Simulation summary

Q: What does GGA-PBEsol give for NbTaK2O6 (No. 107) (remark: doubtful: the cell and its end members may not have kept one structure)?
A: The energy of mixing ΔE_mix (reference states: KNbO3 and KTaO3, both in space group P4mm) is 2.022 meV atom⁻¹.